Computed values

crystal & space group & functional & bulk modulus [GPa] \\
\hline
Y3RuAl3Sn2 & P-62m & r2SCAN meta-GGA & 83 \\